Simulation summary

At the PET-MAD-S 1.6+D3(BJ) (machine-learned potential) level, monoclinic Bi₄As₄Se₈TeS₃ (Pm) shows a formation energy per atom of -0.25 eV per atom.

According to SevenNet-l3i5 (machine-learned potential), Cs4RbAuO2Se (P4/mmm) has a stiffness matrix element C44 of 3.45 GPa, a Voigt-Reuss-Hill Poisson ratio ν_VRH of 0.352, a longitudinal wave velocity of the polycrystalline aggregate of 2.534 km/s, a shear sound speed (polycrystalline) of 1.212 km/s and an elastic-constant Debye temperature TD of 120.7 K.